Q: What does r²SCAN+rVV10 give for the (110) surface plane of cubic Hf3Se4 (space group I4132, no. 214) (remark: perhaps lowered by a distortion)?
A: The surface energy γ is 0.60 J/m2.

Task: estimate the r²SCAN result for the (101) surface plane of B19 MoIr (space group Pmma, no. 51).
Answer: work function φ 4.42 eV

Q: What does r²SCAN give for triclinic MnTi7O8(SO4)8 (space group P1, no. 1)?
A: The modulus of rigidity is 47 GPa and the E-modulus is 110 GPa.

Task: estimate the r²SCAN result for trigonal Be35TcO36 (space group P3m1, no. 156).
Answer: highest magnetic moment on any atom 2.63 μB and J_s 0.11 T

Q: What does r²SCAN give for orthorhombic Gd2TiO5?
A: The modulus of rigidity is 66 GPa and the E-modulus is 172 GPa.

Q: What does r²SCAN give for the (100) surface plane of orthorhombic NaLi6Au5 (space group Immm, no. 71)?
A: The surface energy γ is 0.61 J/m2.

Q: What does RPBE give for the (112) surface plane of tetragonal Mn3Al (space group I4/mmm, no. 139)?
A: The DFT-RPBE adsorption energy E_ads of N is -0.93 eV.

Q: What does r²SCAN give for LaAg5F8 (space group I-4m2)?
A: The cell volume per atom is 15.3 Å^3/atom.

Q: What does r²SCAN give for orthorhombic Nb6Mo5Ru (space group Immm, no. 71)?
A: The cell volume per atom is 16.5 Å^3/atom.

Task: estimate the r²SCAN result for orthorhombic ErWC2 (space group Pnma, no. 62).
Answer: cell volume per atom 12.7 Å^3/atom

Task: estimate the r²SCAN result for tetragonal Nb4W5 (space group I4/mmm, no. 139) (slab: large).
Answer: DFT-r2SCAN H2O adsorption energy -0.76 eV, DFT-r2SCAN NH3 adsorption energy -1.08 eV and H2O adsorption energy minus NH3 adsorption energy with the r2SCAN meta-GGA functional 0.324 eV

Q: What does PBEsol give for the (331) surface plane of cubic Zr4Rh2N (space group Fd-3m, no. 227)?
A: The surface energy γ is 2.18 J/m2.